Calculated properties

Compound  Space group  Case  Functional  Result
AuLiP2  #12  (010) surface, 11.3 Å slab  r2SCAN meta-GGA  vacuum work function 4.92 eV
BeAs2  #14  -  mTASK  calculated E_g (direct) 1.572 eV
Al2In2AsSb3  #1  (010) surface, 4.4 Å slab  HSE12s  EA 3.54 eV
MnPdGa2  P4/mmm  (110) surface, 5.9 Å film  HSE06 hybrid DFT  DOS near E_F (about ±0.2 eV) 0.340 states/eV per atom; spin polarisation in the vicinity of the Fermi level -21.68 %; max. atomic spin moment m_s 4.113 Bohr magnetons